Computed values

At the HSE06 ΔSCF on r2SCAN+rVV10 geometries level, a Si atom (in C3H9Si; bonded to 3 C, and to F of the surface) of reacted SiMe3Cl (split into C3H9Si (on F) and Cl (on Al)) on F-covered AlN(0001) (3 F per 4 topmost Al) (areal coverage of 1.00 per square nanometer) (remark: its lab check passed, but had no case like this; the slab has an unscreened polarization field; the slab's own field lowers the top's lines by roughly 0.55 eV against the substrate's; other products may be lower) shows a core-level Si 2p3/2 binding energy (from the vacuum level of the adsorbate-free surface, calibrated to one measured line) of 107.21 eV.